Computed values

CaIn2O4 (P2_1/m) by r2SCAN meta-GGA → static dielectric constant 14
Mg3PbSSe2Te (Cm) by HLE17 → calculated band gap Eg 2.6 eV